Simulation summary

compound, case, method, remark, -1/-2 trap level above the Al0.25Ga0.75N valence band edge [eV]
"nitrogen dangling bond with two Si neighbours and one Ga neighbour plus an added F atom, near the interface of Si3N4 grown on the polar faces of Al0.25Ga0.75N", d = 1.1 Å into a-Si3N4 from the metal-polar (0001) Al0.25Ga0.75N interface (#1), r²SCAN, one site in one model; a lower structure may be missing; the passivant doesn't stay bonded at the defect; the defect moves or rebonds away from this site; the same calculation in HSE06 missed its lab check, 1.98